Compound, Symmetry, System, Theory, Result
InBi2Se4, R-3m, -, LDA+SOC, "near-Fermi-level density of states (DOS, window half-width ≈ 0.2 eV) 0.559 states/eV per atom"
RhPt, -, "(10-11) thin film, slab thickness ca. 9 Å, Miller indices {533} in the underlying cubic lattice, Co substitution at the outermost Pt positions", DFT (r2SCAN), "near-Fermi-level density of states (DOS, window half-width ≈ 0.2 eV) 1.274 states/eV per atom; spin polarization near the Fermi level -4.19 %; maximum site-projected spin moment 2.300 μ_B"
Ti2PSe2, R-3m, -, DFT (LDA), "near-Fermi-level density of states (DOS, window half-width ≈ 0.2 eV) 0.425 states/eV per atom"
Ga2Sn2Bi, P4/mbm, "(100)-oriented surface, 8.6 Å thick", DFT (PBEsol), "near-Fermi-level density of states (DOS, window half-width ≈ 0.2 eV) 0.485 states/eV per atom"